the reaction Ru(EtCp)(dmpd)* → Ru(CH3C(CH2)CHC(CH2)CH2)(EtCp)* + H* on Ru(10-15) precovered with 1.2 (EtCp) per nm², 1.69 nm² cell, dmpd: 2,4-dimethylpentadienyl; harmonic transition-state theory on r²SCAN+rVV10//rev-vdW-DF2 (remark: the same calculation in rev-vdW-DF2 missed its lab check on clean surfaces' barriers; may be too fast, as any rise to the separated fragments isn't counted); base-10 logarithm of the forward reaction rate constant in s⁻¹ at 200 °C: 7.3; base-10 logarithm of the forward reaction rate constant in s⁻¹ at 300 °C: 8.2; base-10 logarithm of the forward reaction rate constant in s⁻¹ at 400 °C: 8.9; log₁₀ of the reaction probability per gas-surface collision at 300 °C, without blocking by the layer: 0.0
elementary step CH₃CH₂OH* → CH₃CH₂O* + H* on CO-covered Mo(110) with 10.7 preadsorbed CO per nm², 1.12 nm² cell; harmonic transition-state theory on r²SCAN+rVV10//rev-vdW-DF2 (remark: the same calculation in rev-vdW-DF2 missed its lab check on clean surfaces' barriers); base-10 logarithm of the forward reaction rate constant in s⁻¹ at 200 °C: 10.5; base-10 logarithm of the forward reaction rate constant in s⁻¹ at 300 °C: 11.0; base-10 logarithm of the forward reaction rate constant in s⁻¹ at 400 °C: 11.3; base-10 logarithm of the per-site reverse rate constant in s⁻¹ at 300 °C and unit coverages: 0.1
elementary step Ir(CH₂CHCH₂)₃* → Ir(CH₂CHCH₂)₂(CH₂CHCH)* + H* on NH-covered Ir(111) with 3.7 preadsorbed NH per nm², 1.61 nm² cell; harmonic transition-state theory on r²SCAN+rVV10//rev-vdW-DF2 (remark: the same calculation in rev-vdW-DF2 missed its lab check on clean surfaces' barriers; the layer rearranges into a lower form than its reference; counts from the reactant's rearranged layer; the top may be too high, as its layer is in a higher form than the reactant's; the search may have missed a lower arrangement of the layer; the barrier may be far too high, as the top wasn't joined to the reactant; the barrier may be too low, as DFT didn't follow the whole path; no saddle, as the path falls straight to the products; may be too fast, as any rise to the separated fragments isn't counted); base-10 logarithm of the forward reaction rate constant in s⁻¹ at 200 °C: 8.0; base-10 logarithm of the forward reaction rate constant in s⁻¹ at 300 °C: 8.8; base-10 logarithm of the forward reaction rate constant in s⁻¹ at 400 °C: 9.4
H loss from adsorbed CH₃CHCH₂ to give CH₂CHCH₂* and H* on the Al/Co termination of CoAl(110) after preadsorption of 6.6 AlCl/nm², 0.91 nm² cell; harmonic transition-state theory on RPBE//rev-vdW-DF2 (remark: the layer rearranges into a higher form than its reference, and a lower one may exist; the reactant is unbound in this method, so this means little); base-10 logarithm of the forward reaction rate constant in s⁻¹ at 200 °C: -0.3; base-10 logarithm of the forward reaction rate constant in s⁻¹ at 300 °C: 2.0; base-10 logarithm of the forward reaction rate constant in s⁻¹ at 400 °C: 3.7
CH₃CH(CH₃)N* → CH₃C(CH₃)N* + H* on the Ni/Si-terminated NiSi(010) surface (lattice parameters b < a < c); harmonic transition-state theory on rev-vdW-DF2 (remark: this method missed its lab check on barriers); base-10 logarithm of the forward reaction rate constant in s⁻¹ at 200 °C: 3.7; base-10 logarithm of the forward reaction rate constant in s⁻¹ at 300 °C: 5.3; base-10 logarithm of the forward reaction rate constant in s⁻¹ at 400 °C: 6.4; base-10 logarithm of the per-site reverse rate constant in s⁻¹ at 300 °C and unit coverages: 4.9
the reaction Si3H8* → SiH3SiH2* + SiH3* on Si-terminated tetragonal MoSi2(112) precovered with 14.5 F per nm², 1.24 nm² cell; harmonic transition-state theory on optB88-vdW//rev-vdW-DF2 (remark: the same calculation in rev-vdW-DF2 missed its lab check on clean surfaces' barriers; the surface itself rearranges; the layer rearranges into a lower form than its reference; the layer has a lower arrangement that the search missed; counts from the reactant's rearranged layer; may include a further rebuilding of the surface; no saddle, and the path may rise further); base-10 logarithm of the forward reaction rate constant in s⁻¹ at 200 °C: -12.3; base-10 logarithm of the forward reaction rate constant in s⁻¹ at 300 °C: -7.6; base-10 logarithm of the forward reaction rate constant in s⁻¹ at 400 °C: -4.3
CH₂CNH* → CH₂CN* + H* on η2-CuAl(001) (Al/Cu-terminated, axis convention b < c < a); harmonic transition-state theory on RPBE//rev-vdW-DF2; base-10 logarithm of the forward reaction rate constant in s⁻¹ at 200 °C: -1.9; base-10 logarithm of the forward reaction rate constant in s⁻¹ at 300 °C: 0.7; base-10 logarithm of the forward reaction rate constant in s⁻¹ at 400 °C: 2.6; base-10 logarithm of the per-site reverse rate constant in s⁻¹ at 300 °C and unit coverages: 0.8; log10 of the reactive sticking probability at 300 °C: -0.9
reaction Ni(iPr-dad)2* → Ni(iPr-dad)* + iPr-dad* on Al/Ni-terminated NiAl(110) precovered with 4.9 C2H5 per nm², 1.64 nm² cell, iPr-dad: 1,4-diisopropyl-1,4-diazabutadiene; harmonic transition-state theory on RPBE//rev-vdW-DF2 (remark: a lower path may have been missed; may be too fast, as any rise to the separated fragments isn't counted; the reactant is unbound in this method, so this means little); base-10 logarithm of the forward reaction rate constant in s⁻¹ at 200 °C: -12.0; base-10 logarithm of the forward reaction rate constant in s⁻¹ at 300 °C: -7.5; base-10 logarithm of the forward reaction rate constant in s⁻¹ at 400 °C: -4.3
reaction Ti(CH3CH(CH3)O)4* + H* → Ti(CH3CH(CH3)O)3* + CH3CH(CH3)OH* on Si-terminated C54-TiSi2(111) precovered with 13.2 H per nm², 1.82 nm² cell; harmonic transition-state theory on RPBE//rev-vdW-DF2 (remark: the surface itself rearranges; the layer rearranges into a lower form than its reference; the layer has a lower arrangement that the search missed; the layer rearranges into a higher form than its reference, and a lower one may exist; the search may have missed a lower arrangement of the layer; may include a further rebuilding of the surface; the barrier may be too low, as DFT didn't follow the whole path; may be too fast, as any rise to the separated fragments isn't counted); log10 of the forward rate constant in s⁻¹ at 200 °C, per site at unit coverages: -5.4; log10 of the forward rate constant in s⁻¹ at 300 °C, per site at unit coverages: -2.1; log10 of the forward rate constant in s⁻¹ at 400 °C, per site at unit coverages: 0.2
the reaction Cu(Me-amd)* → Cu(CH3NC(CH3)NCH2)* + H* on Al-terminated θ-CuAl2(001) precovered with 21.9 Cu per nm², 1.46 nm² cell, Me-amd: N,N'-dimethylacetamidinate; harmonic transition-state theory on r²SCAN+rVV10//rev-vdW-DF2 (remark: the same calculation in rev-vdW-DF2 missed its lab check on clean surfaces' barriers; the surface itself rearranges; the layer rearranges into a lower form than its reference; an adsorbed state may be short-lived; the layer has a lower arrangement that the search missed; counts from the reactant's rearranged layer; the top may be too high, as its layer is in a higher form than the reactant's; the layer is metastable; may be too fast, as any rise to the separated fragments isn't counted); base-10 logarithm of the forward reaction rate constant in s⁻¹ at 200 °C: 2.2; base-10 logarithm of the forward reaction rate constant in s⁻¹ at 300 °C: 4.0; base-10 logarithm of the forward reaction rate constant in s⁻¹ at 400 °C: 5.3
elementary step HCOOH* → HCOO* + H* on PF₃-covered Rh(111) with 3.0 preadsorbed PF₃ per nm², 1.01 nm² cell; harmonic transition-state theory on rev-vdW-DF2 (remark: this method missed its lab check on clean surfaces' barriers); base-10 logarithm of the forward reaction rate constant in s⁻¹ at 200 °C: 10.1; base-10 logarithm of the forward reaction rate constant in s⁻¹ at 300 °C: 10.6; base-10 logarithm of the forward reaction rate constant in s⁻¹ at 400 °C: 11.0; base-10 logarithm of the per-site reverse rate constant in s⁻¹ at 300 °C and unit coverages: 5.2
reaction NiCp(NO)* → Ni(Cp)* + NO* on Ni-terminated δ-Ni2Si(100) (axes b < a < c) precovered with 13.4 Si per nm², 1.05 nm² cell; harmonic transition-state theory on r²SCAN+rVV10//rev-vdW-DF2 (remark: the same calculation in rev-vdW-DF2 missed its lab check on clean surfaces' barriers; an adsorbed state may be short-lived; may be too fast, as any rise to the separated fragments isn't counted); base-10 logarithm of the forward reaction rate constant in s⁻¹ at 200 °C: 5.2; base-10 logarithm of the forward reaction rate constant in s⁻¹ at 300 °C: 6.6; base-10 logarithm of the forward reaction rate constant in s⁻¹ at 400 °C: 7.5
reaction Sc(acac)3* → Sc(CH3C(O)CHC(CH2)O)(acac)2* + H* on Al/Sc-terminated Al3Sc(111) precovered with 10.3 Sc per nm², 2.03 nm² cell, acac: acetylacetonate; harmonic transition-state theory on RPBE//rev-vdW-DF2 (remark: the surface itself rearranges; it may split as it lands; may be too fast, as any rise to the separated fragments isn't counted); base-10 logarithm of the forward reaction rate constant in s⁻¹ at 200 °C: 7.0; base-10 logarithm of the forward reaction rate constant in s⁻¹ at 300 °C: 8.0; base-10 logarithm of the forward reaction rate constant in s⁻¹ at 400 °C: 8.8
reaction CH₂C(O)O* + O* → CHC(O)O* + OH* on the Pt(111) surface; harmonic transition-state theory on RPBE//rev-vdW-DF2; log10 of the forward rate constant in s⁻¹ at 200 °C, per site at unit coverages: 3.9; log10 of the forward rate constant in s⁻¹ at 300 °C, per site at unit coverages: 5.6; log10 of the forward rate constant in s⁻¹ at 400 °C, per site at unit coverages: 6.8; base-10 logarithm of the per-site reverse rate constant in s⁻¹ at 300 °C and unit coverages: 2.3
SiCl₄* → SiCl₃* + Cl* on the Si-terminated MnP-type RhSi(011) surface (b < a < c setting) with 12.6 Si nm⁻² preadsorbed, 1.58 nm² cell; harmonic transition-state theory on rev-vdW-DF2 (remark: this method missed its lab check on clean surfaces' barriers; the search may have missed a lower arrangement of the layer; the saddle is mainly another motion than the bond's breaking; may be too fast, as any rise to the separated fragments isn't counted); base-10 logarithm of the forward reaction rate constant in s⁻¹ at 200 °C: 7.4; base-10 logarithm of the forward reaction rate constant in s⁻¹ at 300 °C: 8.3; base-10 logarithm of the forward reaction rate constant in s⁻¹ at 400 °C: 8.9; log10 of the reactive sticking probability at 300 °C: -3.9
dissociation of adsorbed Si₂H₆ into 2 SiH₃* on Si-terminated NiSi₂(111) precovered with 7.8 CO nm⁻², 1.15 nm² cell; harmonic transition-state theory on RPBE//rev-vdW-DF2 (remark: the surface itself rearranges; the layer rearranges into a lower form than its reference; the layer has a lower arrangement that the search missed; counts from the reactant's rearranged layer; the top may be too high, as its layer is in a higher form than the reactant's; the layer is metastable; the reactant is unbound in this method, so this means little); base-10 logarithm of the forward reaction rate constant in s⁻¹ at 200 °C: -6.7; base-10 logarithm of the forward reaction rate constant in s⁻¹ at 300 °C: -3.6; base-10 logarithm of the forward reaction rate constant in s⁻¹ at 400 °C: -1.4
the reaction SiH3CH3* → SiH2CH3* + H* on Si-terminated tetragonal WSi2(112) precovered with 18.5 W per nm², 1.24 nm² cell; harmonic transition-state theory on optB88-vdW//rev-vdW-DF2 (remark: the same calculation in rev-vdW-DF2 missed its lab check on clean surfaces' barriers; an adsorbed state may be short-lived; it may split as it lands; the barrier may be far too high, as the path may not begin at the reactant's lowest pose; the layer is metastable; the barrier may be far too high, as the top wasn't joined to the reactant; no saddle, as the path falls straight to the products); base-10 logarithm of the forward reaction rate constant in s⁻¹ at 200 °C: 7.0; base-10 logarithm of the forward reaction rate constant in s⁻¹ at 300 °C: 8.0; base-10 logarithm of the forward reaction rate constant in s⁻¹ at 400 °C: 8.7
the reaction Al(N(CH3)2)2* → Al(N(CH3)2)* + N(CH3)2* on Al/Rh-terminated RhAl(110) precovered with 11.9 Al per nm², 1.01 nm² cell; harmonic transition-state theory on RPBE//rev-vdW-DF2; base-10 logarithm of the forward reaction rate constant in s⁻¹ at 200 °C: 2.3; base-10 logarithm of the forward reaction rate constant in s⁻¹ at 300 °C: 4.1; base-10 logarithm of the forward reaction rate constant in s⁻¹ at 400 °C: 5.4; base-10 logarithm of the per-site reverse rate constant in s⁻¹ at 300 °C and unit coverages: 3.7
CH₃CH(a) → CH₃(a) + CH(a), HfN(100), Hf/N termination; harmonic transition-state theory on RPBE//rev-vdW-DF2; base-10 logarithm of the forward reaction rate constant in s⁻¹ at 200 °C: -8.5; base-10 logarithm of the forward reaction rate constant in s⁻¹ at 300 °C: -4.8; base-10 logarithm of the forward reaction rate constant in s⁻¹ at 400 °C: -2.2; base-10 logarithm of the per-site reverse rate constant in s⁻¹ at 300 °C and unit coverages: -3.4
RuH₂(PF₃)₄* → RuH(PF₃)₄* + H* step on RuAl(100) with Al termination and 13.6 H per nm² preadsorbed, 1.61 nm² cell; harmonic transition-state theory on rev-vdW-DF2 (remark: this method missed its lab check on clean surfaces' barriers; an adsorbed state may be short-lived; it may split as it lands; only an estimate, as no saddle converged; may be too fast, as any rise to the separated fragments isn't counted); base-10 logarithm of the forward reaction rate constant in s⁻¹ at 200 °C: 12.3; base-10 logarithm of the forward reaction rate constant in s⁻¹ at 300 °C: 12.3; base-10 logarithm of the forward reaction rate constant in s⁻¹ at 400 °C: 12.4
the reaction CpH* → (Cp)* + H* on Al-terminated D023-ZrAl3(110); harmonic transition-state theory on r²SCAN+rVV10//rev-vdW-DF2 (remark: the same calculation in rev-vdW-DF2 missed its lab check on barriers); base-10 logarithm of the forward reaction rate constant in s⁻¹ at 200 °C: 5.2; base-10 logarithm of the forward reaction rate constant in s⁻¹ at 300 °C: 6.6; base-10 logarithm of the forward reaction rate constant in s⁻¹ at 400 °C: 7.6; base-10 logarithm of the per-site reverse rate constant in s⁻¹ at 300 °C and unit coverages: 2.3; log10 of the reactive sticking probability at 300 °C: -0.7
CoCl₂* → CoCl* + Cl* on I-precovered Co/Si-terminated CoSi(100) (5.1 I/nm²), 1.17 nm² cell; harmonic transition-state theory on optB88-vdW//rev-vdW-DF2 (remark: the same calculation in rev-vdW-DF2 missed its lab check on clean surfaces' barriers; the layer rearranges into a higher form than its reference, and a lower one may exist; the search may have missed a lower arrangement of the layer); base-10 logarithm of the forward reaction rate constant in s⁻¹ at 200 °C: 6.8; base-10 logarithm of the forward reaction rate constant in s⁻¹ at 300 °C: 7.8; base-10 logarithm of the forward reaction rate constant in s⁻¹ at 400 °C: 8.4; base-10 logarithm of the per-site reverse rate constant in s⁻¹ at 300 °C and unit coverages: 7.5; log₁₀ of the reaction probability per gas-surface collision at 300 °C, without blocking by the layer: 0.0
reaction Mo(C6H6)* → Mo(cyclo[CCHCHCHCHCH])* + H* on Si-terminated Mo3Si(110) precovered with 17.7 Si per nm², 1.35 nm² cell; harmonic transition-state theory on optB88-vdW//rev-vdW-DF2 (remark: the same calculation in rev-vdW-DF2 missed its lab check on clean surfaces' barriers; the barrier may be far too high, as the path may not begin at the reactant's lowest pose; the surface itself rearranges; the search may have missed a lower arrangement of the layer; the barrier may be too low, as DFT didn't follow the whole path); base-10 logarithm of the forward reaction rate constant in s⁻¹ at 200 °C: -2.1; base-10 logarithm of the forward reaction rate constant in s⁻¹ at 300 °C: 0.7; base-10 logarithm of the forward reaction rate constant in s⁻¹ at 400 °C: 2.7
elementary step MoCl₄* + SiH₃* → MoCl₃* + SiH₃Cl* on Si-terminated Mo₅Si₃(110); harmonic transition-state theory on RPBE//rev-vdW-DF2 (remark: a bond is so stretched that an adsorbate may be little more than its pieces; the barrier may be far too high, as the path may not begin at the reactant's lowest pose; the path may not begin at the reactant's pose); log10 of the forward rate constant in s⁻¹ at 200 °C, per site at unit coverages: -0.1; log10 of the forward rate constant in s⁻¹ at 300 °C, per site at unit coverages: 2.2; log10 of the forward rate constant in s⁻¹ at 400 °C, per site at unit coverages: 3.8
reaction Al(acac)(CH3)2* → Al(acac)(CH3)* + CH3* on Al-terminated Ni2Al3(10-11), acac: acetylacetonate; harmonic transition-state theory on r²SCAN+rVV10//rev-vdW-DF2 (remark: the same calculation in rev-vdW-DF2 missed its lab check on barriers); base-10 logarithm of the forward reaction rate constant in s⁻¹ at 200 °C: 8.4; base-10 logarithm of the forward reaction rate constant in s⁻¹ at 300 °C: 9.1; base-10 logarithm of the forward reaction rate constant in s⁻¹ at 400 °C: 9.5; base-10 logarithm of the per-site reverse rate constant in s⁻¹ at 300 °C and unit coverages: 6.1; log10 of the reactive sticking probability at 300 °C: 0.0
elementary step AlCl₃* → AlCl₂* + Cl* on the Al termination of Al₃Ta(110) at 7.2 nm⁻² Br precoverage, 1.4 nm² cell; harmonic transition-state theory on r²SCAN+rVV10//rev-vdW-DF2 (remark: the same calculation in rev-vdW-DF2 missed its lab check on clean surfaces' barriers; the surface itself rearranges; the layer has a lower arrangement that the search missed; may include a further rebuilding of the surface; may be too fast, as any rise to the separated fragments isn't counted); base-10 logarithm of the forward reaction rate constant in s⁻¹ at 200 °C: 2.5; base-10 logarithm of the forward reaction rate constant in s⁻¹ at 300 °C: 4.1; base-10 logarithm of the forward reaction rate constant in s⁻¹ at 400 °C: 5.3
the reaction SiH2CH3* → SiHCH3* + H* on Si/Ti-terminated Ti5Si3(0001); harmonic transition-state theory on rev-vdW-DF2 (remark: this method missed its lab check on barriers; the program warned about an electronic state); base-10 logarithm of the forward reaction rate constant in s⁻¹ at 200 °C: 6.1; base-10 logarithm of the forward reaction rate constant in s⁻¹ at 300 °C: 7.3; base-10 logarithm of the forward reaction rate constant in s⁻¹ at 400 °C: 8.1; base-10 logarithm of the per-site reverse rate constant in s⁻¹ at 300 °C and unit coverages: 2.5
the reaction SiH3N(CH3)2* → N(CH3)2* + SiH3* on Si-terminated NbSi2(10-12) precovered with 6.5 Br per nm², 1.53 nm² cell; harmonic transition-state theory on optB88-vdW//rev-vdW-DF2 (remark: the same calculation in rev-vdW-DF2 missed its lab check on clean surfaces' barriers; the surface itself rearranges; may be too fast, as any rise to the separated fragments isn't counted); base-10 logarithm of the forward reaction rate constant in s⁻¹ at 200 °C: -11.9; base-10 logarithm of the forward reaction rate constant in s⁻¹ at 300 °C: -8.2; base-10 logarithm of the forward reaction rate constant in s⁻¹ at 400 °C: -5.7; log₁₀ of the reaction probability per gas-surface collision at 300 °C, without blocking by the layer: -19.8